Calculated properties

Formula	Case	Theory	Remark	Adsorbate binding energy Eb (more negative = stronger binding) [eV]
octamethylcyclotetrasiloxane adsorbed on α-cristobalite SiO2(101) with 4.9 single silanols per nm²	coverage 0.61 per nm², intact	rev-vdW-DF2//r2SCAN+rVV10	the same calculation in r2SCAN+rVV10 missed its lab check	-0.94